compound, symmetry, system, theory, remark, result
AmCl3, "P6_3/m, #176", "(0001)-oriented surface, film thickness 8.2 Å", TASK, -, maximum site-projected spin moment 6.246 μB
Sr4MoAlO8, "Cmmm, #65", "V_{Sr}⁰ center (site 1 of 2), 28-atom supercell", r2SCAN, "doubtful: differences from other cells or methods may come from unequal k-meshes, smearings or other settings", maximum site-projected spin moment 0.000 μB
Ti3Sn, "Pm-3m, #221", "Mn_{Ti} center, 1-in-24 replacement", HSE06, -, maximum site-projected spin moment 4.396 μB
Nb3ReSe8, "Cm, #8", "isolated sheet, 1-layer slab", HSE06+D3(BJ), -, maximum site-projected spin moment 0.688 μB
Mn2FeC6N6, "P-31m, #162", -, SCAN+rVV10, -, maximum site-projected spin moment 4.429 μB
V2Ti2O7, "P-1, #2", -, HSEsol, "doubtful: the run may have ended in a false, metastable or unconverged electronic or spin state", maximum site-projected spin moment 1.960 μB
monoclinic Gd2O3, -, -, PBEsol+SOC, doubtful, maximum site-projected spin moment 6.741 μB; largest absolute orbital contribution to an atom's magnetic moment 0.017 μB
YNiO3, Pnma, "(001) surface, 7.7 Å film", r2SCAN, -, maximum site-projected spin moment 1.024 μB
Na2CrF4, "P2_1/c, #14", "(010)-oriented surface, film thickness 18.7 Å", SCAN+rVV10, -, maximum site-projected spin moment 3.723 μB
PrAlO3, R-3c, -, HSE06, -, maximum site-projected spin moment 1.918 μB
Mg3MoN4, "C2/m, #12", "V_{N}⁰ center (site 2 of 3), 48-atom supercell", r2SCAN, "doubtful: differences from other cells or methods may come from unequal k-meshes, smearings or other settings", maximum site-projected spin moment 0.491 μB
RbScS2O8, "P-3, #147", "H_{i}⁰ center, 36-atom supercell", PBEsol, doubtful: two programs disagree under PBEsol, maximum site-projected spin moment 0.369 μB
delafossite CuInO2, "R-3m, #166", "W_{Cu} center, 1-in-7 replacement", SOGGA, -, maximum site-projected spin moment 0.514 μB
Ba3SrNb2O9, "P-3m1, #164", "Re_{Nb} center, 25% Re substitution", r2SCAN, "doubtful: differences from other cells or methods may come from unequal k-meshes, smearings or other settings", maximum site-projected spin moment 0.974 μB
MnGa2S2Se2, "P1, #1", -, r²SCAN+rVV10, -, maximum site-projected spin moment 4.400 μB
MgTa2O6, "P4_2/mnm, #136", "Mo_{Mg} center, 1-in-4 replacement", HISS, "doubtful: differences from other cells or methods may come from unequal k-meshes, smearings or other settings", maximum site-projected spin moment 1.435 μB